Calculated properties

With HSE, we obtain for BrF2Rb (P63/mmc, No. 194) (+1% (0001) biaxial strain) a volume per atom of 28.2 Å^3/atom.

With rVV10, we obtain for alpha-Bi2O5Se (-1.6% (100) biaxial strain) a wavenumber of the lowest-lying optical phonon at the Brillouin zone centre (negative if imaginary) of 25.61 cm-1.

Calculations on Fe4RuV (F-43m, No. 216) with WC (remark: doubtful) yield an average DOS within approximately ±0.2 eV of the Fermi level of 1.393 states/eV per atom, a spin polarization near the Fermi level of -19.90 % and a largest local magnetic moment (spin contribution) of 2.058 Bohr magnetons.

Calculations on BiSbSTe2 (Cm) (-2% uniaxial strain along [010]) with PET-OMAD-S+D3(BJ) (machine-learned potential) yield a volume per atom of 27.8 Å^3/atom.

Calculations on RhSbSe (P213, No. 198) with GAM yield a volume per atom of 21.3 Å^3/atom.

Calculations on ScTi (Pmma, No. 51) with RPA@r2SCAN yield a ΔH_mix from the P63/mmc end members Ti and Sc of 69.89 meV per atom.

With OFR2, we obtain for BNaO4V (I-4, No. 82) (remark: doubtful: it includes the strain energy of another functional's geometry) an E_form of -2.31 eV/atom.

Calculations on InAl2N3 (P-3m1) (+2% uniaxial strain along [1-100]) with AM05 yield a calculated energy gap of 2.35 eV.

With r²SCAN, we obtain for Cs4GeS6Si (Cm, No. 8) a relative permittivity ε_r (electronic contribution, averaged over directions) of 3.338 and an orientationally averaged refractive index in the long-wavelength limit of 1.827.

With GGA-PBEsol, we obtain for F6PbW (R-3, No. 148) (remark: without LO-TO splitting) a highest-frequency Γ mode without LO–TO splitting of 554 cm-1.

With r²SCAN, we obtain for Cu2MnOSe3Sn (Cm, No. 8) a net magnetic moment μ of 0.62 μ_B/atom.

With AM05, we obtain for In3La2Zn (Cm, No. 8) (remark: doubtful: it includes the strain energy of another functional's geometry) an E_form of -0.51 eV/atom.

With optB86b-vdW, we obtain for CdMg2Se2Te (Cmc21, No. 36) (remark: doubtful: it includes the strain energy of another functional's geometry) an E_form of -0.93 eV/atom.

With HSE, we obtain for MnCdTe2 (P-4m2) a crystal density of 5.157 g cm⁻³, a nearest-neighbor distance averaged over all atoms of 2.789 angstrom, an average bond length from Cd to its 4 closest atoms of 2.841 angstrom and an average bond length from Mn to its 4 closest atoms of 2.772 angstrom.

Calculations on As2O8PtSr (C2/m, No. 12) (keeping the BaPtAs2O8 lattice) with GW (G0W0@r2SCAN) yield a calculated energy gap of 3.52 eV.

With SevenNet-0 (machine-learned potential), we obtain for AgCaSr2 (P4mm, No. 99) a bulk modulus K of 20 GPa.